| Compound | Space group | Case | Theory | Average outward movement of the atoms coordinating the defect site [Å] | Largest displacement of a host atom [Å] |
|---|---|---|---|---|---|
| MgHgSe2 | No. 156 | neutral selenium-site vacancy (V(Se)) (next to 3 Hg and 1 Mg), supercell size: 36 atoms | LDA | -0.192 | 1.310 |